DFT results

Calculations on an O vacancy in amorphous InGaZnO4 (cooled at 270 K/ps) (168-atom sample no. 4, Fermi level at the conduction band minimum, against ½O2) with HSE06 (relaxed in HSE06) (remark: a learned potential made the glass; not checked against measurements; corrected for the glass's own relaxation) yield an E_form,min + E_mig (long-range), charge +2 of 3.60 eV.

With DD-PBE0, we obtain for interstitial H in amorphous In-Ga oxide (In:Ga = 1:2) (mean over samples, Fermi level at the conduction band minimum, against ½H2) (remark: a learned potential made the glass; the activation energy is too high, to judge by measurements) an E_form,min + E_mig (long-range), charge +1 of 0.99 eV.

Calculations on O vacancy in amorphous Ga–Zn–O with a cation ratio Ga:Zn of 1:5 (150-atom sample no. 5, Fermi level at the conduction band minimum, against ½O2) with DD-PBE0 (remark: a learned potential made the glass; not checked against measurements) yield an E_form,min + E_mig (long-range), charge +2 of 5.60 eV.

With HSE06 (relaxed in HSE06), we obtain for H at an interstitial site in amorphous In-Ga-Zn oxide (In:Ga:Zn = 1:3:2 at. ratio) (168-atom sample no. 1, Fermi level at the conduction band minimum, against ½H2) (remark: a learned potential made the glass; the activation energy is too high, to judge by measurements) an E_form,min + E_mig (long-range), charge +1 of 0.67 eV.

Calculations on O vacancy in amorphous Ga–Zn–O with a cation ratio Ga:Zn of 1:1 (162-atom sample no. 4, Fermi level at the conduction band minimum, against ½O2) with DD-PBE0 (remark: a learned potential made the glass; not checked against measurements; corrected for the glass's own relaxation) yield an E_form,min + E_mig (long-range), charge +2 of 6.23 eV.

With DD-PBE0, we obtain for hydrogen interstitial defect in a-Ga-Zn-O, Ga/Zn = 1/2 (mean over samples, Fermi level at the conduction band minimum, against ½H2) (remark: a learned potential made the glass; the activation energy is too high, to judge by measurements) an E_form,min + E_mig (long-range), charge +1 of 1.22 eV.

Calculations on O vacancy in amorphous In–Zn–O with a cation ratio In:Zn of 1:3 (153-atom sample no. 1, Fermi level at the conduction band minimum, against ½O2) with HISS (remark: a learned potential made the glass; not checked against measurements) yield an E_form,min + E_mig (long-range), charge +2 of 4.18 eV.

Calculations on O vacancy in amorphous Ga–Zn–O with a cation ratio Ga:Zn of 5:1 (174-atom sample no. 1, Fermi level at the conduction band minimum, against ½O2) with HSE06 hybrid DFT (remark: a learned potential made the glass; not checked against measurements; corrected for the glass's own relaxation; a lower path may be missing) yield an E_form,min + E_mig (long-range), charge +2 of 5.21 eV.

With HSE06 hybrid DFT, we obtain for H interstitial in amorphous Ga2O3 (180-atom sample no. 3, Fermi level at the conduction band minimum, against ½H2) (remark: a learned potential made the glass; the activation energy is too high, to judge by measurements) an E_form,min + E_mig (long-range), charge +1 of 1.12 eV.

Calculations on V_O in a-In-Ga-Zn-O (In:Ga:Zn = 2:3:1) (174-atom sample no. 8, Fermi level at the conduction band minimum, against ½O2) with HSE06 (relaxed in HSE06) (remark: a learned potential made the glass; not checked against measurements; the highest saddle's energy is only estimated; corrected for the glass's own relaxation) yield an E_form,min + E_mig (long-range), charge +2 of 3.49 eV.

With HSE06 (relaxed in HSE06), we obtain for an O vacancy in amorphous In-Ga-Zn oxide (In:Ga:Zn = 4:1:1) (174-atom sample no. 3, Fermi level at the conduction band minimum, against ½O2) (remark: a learned potential made the glass; not checked against measurements) an E_form,min + E_mig (long-range), charge +2 of 3.05 eV.

Calculations on H at an interstitial site in amorphous In-Ga-Zn oxide (In:Ga:Zn = 1:3:6 at. ratio) (154-atom sample no. 3, Fermi level at the conduction band minimum, against ½H2) with HISS (remark: a learned potential made the glass; the activation energy is too high, to judge by measurements) yield an E_form,min + E_mig (long-range), charge +1 of 0.96 eV.